EuHBr (P4/nmm), (100) surface, 8.1 Å film; HSE; conduction band minimum below the vacuum level 1.48 eV
Sr₆Pt₂Pd (P-31m); GGA-PBEsol; elastic modulus C33 45.11 GPa; elastic modulus C44 14.70 GPa; ν_VRH 0.313; polycrystalline longitudinal sound velocity 2.988 km/s; transverse acoustic velocity vT in polycrystalline form 1.559 km/s; θD from elastic constants 156.9 K